L12 LuAl3 in Pm-3m, (001)-plane biaxial strain: +2%
functional: PET-OMAD-S (machine-learned potential)
lowest optical phonon at the zone centre (negative if imaginary): 156.8 cm⁻¹

C in Fd-3m, -2% biaxial strain in the (001) plane
functional: r2SCAN meta-GGA
lowest optical phonon at the zone centre (negative if imaginary): 1358 cm⁻¹

SnSi7 in P-43m, +1% uniaxial strain along [110]
functional: r2SCAN meta-GGA
lowest optical phonon at the zone centre (negative if imaginary): 107.0 cm⁻¹

tetragonal strontium titanate in I4/mcm, (001)-plane biaxial strain: -1%
functional: rigid-ion Morse (force field)
remark: doubtful
lowest optical phonon at the zone centre (negative if imaginary): 171.7 cm⁻¹

TaWS4, 2D form, isotropic in-plane strain of +3.6%
functional: DFT (PBE)
lowest optical phonon at the zone centre (negative if imaginary): 106.6 cm⁻¹

In3ScAl2N6 in P31m
functional: PET-MAD-S 1.6 (machine-learned potential)
lowest optical phonon at the zone centre (negative if imaginary): 134.3 cm⁻¹

α-tin monoxide in P4/nmm, (100)-plane biaxial strain: -1.6%
functional: PBE+D3(BJ)
lowest optical phonon at the zone centre (negative if imaginary): 111.5 cm⁻¹

KLaInTaO6 in P4mm
functional: MACE-MPA-0 (machine-learned potential)
lowest optical phonon at the zone centre (negative if imaginary): -66.74 cm⁻¹

high quartz (silica), +0.5% axial strain in the [0001] direction
functional: DFT (PBE)
remark: doubtful
lowest optical phonon at the zone centre (negative if imaginary): -54.70 cm⁻¹

FeNi6Al in P4/mmm
functional: SevenNet-0 (machine-learned potential)
lowest optical phonon at the zone centre (negative if imaginary): 116.4 cm⁻¹

anti-NiAs-type niobium nitride, (10-10)-plane biaxial strain: -3%
functional: PET-OMAD-S (machine-learned potential)
lowest optical phonon at the zone centre (negative if imaginary): 185.1 cm⁻¹

CoAl3 in Pm-3m, -3% axial strain in the [111] direction
functional: MEAM (force field)
lowest optical phonon at the zone centre (negative if imaginary): 180.9 cm⁻¹

B2 VRu in Pm-3m, (001)-plane biaxial strain: +2%
functional: DFT-LDA
lowest optical phonon at the zone centre (negative if imaginary): 88.13 cm⁻¹

ordered InP0.5As0.25Sb0.25 in R3m
functional: r2SCAN meta-GGA
lowest optical phonon at the zone centre (negative if imaginary): 32.22 cm⁻¹

ordered Zn2Sn0.5Si0.5O4 in C2/m
functional: SevenNet-0 (machine-learned potential)
lowest optical phonon at the zone centre (negative if imaginary): 75.03 cm⁻¹

ordered Sc0.5In0.5N in R-3m, (0001)-plane biaxial strain: -1.2%
functional: PET-OMAD-S (machine-learned potential)
lowest optical phonon at the zone centre (negative if imaginary): 145.6 cm⁻¹